First-principles data

According to hybrid DFT (HSE06), gadolinium replacing cadmium (Gd_Cd) in ordered Cd0.25Zn0.75Se (Amm2) (remark: 4f levels left out) has a donor level (0/+) above Ev of 2.01 eV and a donor level (0/+) below Ec of 0.02 eV.
At the r²SCAN+rVV10 with HSE06 band edges level, indium replacing cadmium (In_Cd) in Cu2CdGeTe2Se2 (C2) (growth conditions giving the lowest defect formation energy) shows an E_f(q = +1, EF = E_VBM) of -0.04 eV and an E_f(q = 0, EF = E_VBM) of 0.74 eV.
According to DFT (r2SCAN), a neutral missing tin atom (v_Sn) in ordered Ba1.5Ca0.5Sn (Ibam) (Sn-rich) has a formation energy of 2.70 eV.
According to DFT (r2SCAN), ZnGa2SeS3(201) (P1) (outermost layer ZnGa2SeS3, subsurface ZnGa2SeS3, from the bulk band edges) has a conduction band minimum below the vacuum level of 4.01 eV.